DFT results

[r2SCAN shifted to the HSE06 gap] tetragonal NbTa₉O₂₅ (space group #82): onset of direct absorption at 1 per μm = 4.75 eV, theoretical onset above band gap = 0.36 eV, onset of direct absorption at 10 per μm = 5.06 eV, direct absorption at 589 nm = 0.00 per μm, efficiency of an ideal solar cell 0.5 μm thick by direct absorption = 0.0 %
[r2SCAN+rVV10 shifted to the HSE06 gap] monoclinic CdH₂Cl₂ (space group #12): onset of direct absorption at 1 per μm = 5.91 eV, theoretical onset above band gap = 0.40 eV, onset of direct absorption at 10 per μm = 6.17 eV, direct absorption at 589 nm = 0.00 per μm, efficiency of an ideal solar cell 0.5 μm thick by direct absorption = 0.0 %
[r2SCAN+rVV10 shifted to the HSE06 gap] Fr3K2H5 (space group C2/m): onset of direct absorption at 1 per μm = 3.15 eV, theoretical onset above band gap = 0.08 eV, onset of direct absorption at 10 per μm = 3.65 eV, direct absorption at 589 nm = 0.00 per μm, efficiency of an ideal solar cell 0.5 μm thick by direct absorption = 3.3 %
[r2SCAN+U shifted to the HSE06 gap] tetragonal NiBa₂F₆ (space group #139): onset of direct absorption at 1 per μm = 6.26 eV, theoretical onset above band gap = 0.04 eV, onset of direct absorption at 10 per μm = 6.31 eV, direct absorption at 589 nm = 0.00 per μm, efficiency of an ideal solar cell 0.5 μm thick by direct absorption = 0.0 %
[r2SCAN shifted to the HSE06 gap] HfZr3O8 (space group P-1): onset of direct absorption at 1 per μm = 5.36 eV, theoretical onset above band gap = 0.07 eV, onset of direct absorption at 10 per μm = 6.12 eV, direct absorption at 589 nm = 0.00 per μm, efficiency of an ideal solar cell 0.5 μm thick by direct absorption = 0.0 %
[r2SCAN+rVV10 shifted to the HSE06 gap] monoclinic C₃H₅KN₄O₃S (space group #14): onset of direct absorption at 1 per μm = 6.67 eV, theoretical onset above band gap = 0.75 eV, onset of direct absorption at 10 per μm = 6.87 eV, direct absorption at 589 nm = 0.00 per μm, efficiency of an ideal solar cell 0.5 μm thick by direct absorption = 0.0 %
[r2SCAN shifted to the HSE06 gap] PbMgF6 (space group R-3): onset of direct absorption at 1 per μm = 5.65 eV, theoretical onset above band gap = 0.20 eV, onset of direct absorption at 10 per μm = 5.94 eV, direct absorption at 589 nm = 0.00 per μm, efficiency of an ideal solar cell 0.5 μm thick by direct absorption = 0.0 %
[r2SCAN+rVV10 shifted to the HSE06 gap] triclinic SbClF₈ (space group #2): onset of direct absorption at 1 per μm = 5.79 eV, theoretical onset above band gap = 0.37 eV, onset of direct absorption at 10 per μm = 6.37 eV, direct absorption at 589 nm = 0.00 per μm, efficiency of an ideal solar cell 0.5 μm thick by direct absorption = 0.0 %
[r2SCAN shifted to the HSE06 gap] K2SrPuF8 (space group I-4m2): onset of direct absorption at 1 per μm = 6.05 eV, theoretical onset above band gap = 2.13 eV, onset of direct absorption at 10 per μm = 6.14 eV, direct absorption at 589 nm = 0.00 per μm, efficiency of an ideal solar cell 0.5 μm thick by direct absorption = 0.0 %
[r2SCAN shifted to the HSE06 gap] tetragonal HoGdLi₂F₈ (space group #82) (remark: 4f levels left out): onset of direct absorption at 1 per μm = 10.15 eV, theoretical onset above band gap = 0.05 eV, onset of direct absorption at 10 per μm = 11.70 eV, direct absorption at 589 nm = 0.00 per μm, efficiency of an ideal solar cell 0.5 μm thick by direct absorption = 0.0 %
[r2SCAN+rVV10 shifted to the HSE06 gap] triclinic C₁₅H₁₂N₆OPbS₂ (space group #2): onset of direct absorption at 1 per μm = 3.28 eV, theoretical onset above band gap = 0.06 eV, onset of direct absorption at 10 per μm = 3.94 eV, direct absorption at 589 nm = 0.00 per μm, efficiency of an ideal solar cell 0.5 μm thick by direct absorption = 2.3 %
[r2SCAN shifted to the HSE06 gap with spin–orbit coupling] NaPb2ICl4 (space group C2/m): onset of direct absorption at 1 per μm = 2.85 eV, theoretical onset above band gap = 0.12 eV, onset of direct absorption at 10 per μm = 3.14 eV, direct absorption at 589 nm = 0.00 per μm, efficiency of an ideal solar cell 0.5 μm thick by direct absorption = 5.9 %
[r2SCAN+rVV10 shifted to the HSE06 gap] C12H13BrO3 (space group P21): onset of direct absorption at 1 per μm = 5.16 eV, theoretical onset above band gap = 0.00 eV, onset of direct absorption at 10 per μm = 5.18 eV, direct absorption at 589 nm = 0.00 per μm, efficiency of an ideal solar cell 0.5 μm thick by direct absorption = 0.0 %
[r2SCAN+U shifted to the HSE06 gap] rhombohedral CoZnF₆ (space group #148): onset of direct absorption at 1 per μm = 3.67 eV, theoretical onset above band gap = 0.08 eV, onset of direct absorption at 10 per μm = 3.92 eV, direct absorption at 589 nm = 0.00 per μm, efficiency of an ideal solar cell 0.5 μm thick by direct absorption = 0.6 %
[r2SCAN+rVV10 shifted to the HSE06 gap] rhombohedral CaRb₄Br₆ (space group #167): onset of direct absorption at 1 per μm = 5.57 eV, theoretical onset above band gap = 0.03 eV, onset of direct absorption at 10 per μm = 6.41 eV, direct absorption at 589 nm = 0.00 per μm, efficiency of an ideal solar cell 0.5 μm thick by direct absorption = 0.0 %
[r2SCAN+rVV10 shifted to the HSE06 gap] monoclinic C₁₀H₈Cl₂N₂O₂ (space group #9): onset of direct absorption at 1 per μm = 4.48 eV, theoretical onset above band gap = 0.10 eV, onset of direct absorption at 10 per μm = 4.65 eV, direct absorption at 589 nm = 0.00 per μm, efficiency of an ideal solar cell 0.5 μm thick by direct absorption = 0.0 %
[r2SCAN+rVV10 shifted to the HSE06 gap] monoclinic C₄H₈Cl₃GaO (space group #11): onset of direct absorption at 1 per μm = 6.72 eV, theoretical onset above band gap = 0.16 eV, onset of direct absorption at 10 per μm = 7.01 eV, direct absorption at 589 nm = 0.00 per μm, efficiency of an ideal solar cell 0.5 μm thick by direct absorption = 0.0 %
[r2SCAN shifted to the HSE06 gap] monoclinic Al₇GaN₈ (space group #8): onset of direct absorption at 1 per μm = 5.29 eV, theoretical onset above band gap = 0.07 eV, onset of direct absorption at 10 per μm = 6.08 eV, direct absorption at 589 nm = 0.00 per μm, efficiency of an ideal solar cell 0.5 μm thick by direct absorption = 0.0 %
[r2SCAN+U shifted to the HSE06 gap] RbBaMnO4 (space group Pnma): onset of direct absorption at 1 per μm = 3.58 eV, theoretical onset above band gap = 0.08 eV, onset of direct absorption at 10 per μm = 3.82 eV, direct absorption at 589 nm = 0.00 per μm, efficiency of an ideal solar cell 0.5 μm thick by direct absorption = 1.0 %
[r2SCAN+rVV10 shifted to the HSE06 gap] trigonal HfGaLiBr₆ (space group #163): onset of direct absorption at 1 per μm = 3.19 eV, theoretical onset above band gap = 0.40 eV, onset of direct absorption at 10 per μm = 3.35 eV, direct absorption at 589 nm = 0.00 per μm, efficiency of an ideal solar cell 0.5 μm thick by direct absorption = 2.6 %
[r2SCAN+rVV10 shifted to the HSE06 gap] triclinic C₅H₁₀Cl₂CuN₄ (space group #2): onset of direct absorption at 1 per μm = 3.93 eV, theoretical onset above band gap = 0.80 eV, onset of direct absorption at 10 per μm = 4.19 eV, direct absorption at 589 nm = 0.00 per μm, efficiency of an ideal solar cell 0.5 μm thick by direct absorption = 0.5 %
[r2SCAN shifted to the HSE06 gap] monoclinic BiLaSr₂O₆ (space group #12): onset of direct absorption at 1 per μm = 4.00 eV, theoretical onset above band gap = 0.60 eV, onset of direct absorption at 10 per μm = 4.31 eV, direct absorption at 589 nm = 0.00 per μm, efficiency of an ideal solar cell 0.5 μm thick by direct absorption = 0.0 %
[r2SCAN+U shifted to the HSE06 gap] rhombohedral TiSc₂MnO₆ (space group #146): onset of direct absorption at 1 per μm = 3.71 eV, theoretical onset above band gap = 0.00 eV, onset of direct absorption at 10 per μm = 3.82 eV, direct absorption at 589 nm = 0.00 per μm, efficiency of an ideal solar cell 0.5 μm thick by direct absorption = 0.5 %
[r2SCAN+rVV10 shifted to the HSE06 gap] monoclinic BeLi₄Br₆ (space group #9): onset of direct absorption at 1 per μm = 6.17 eV, theoretical onset above band gap = 0.12 eV, onset of direct absorption at 10 per μm = 7.24 eV, direct absorption at 589 nm = 0.00 per μm, efficiency of an ideal solar cell 0.5 μm thick by direct absorption = 0.0 %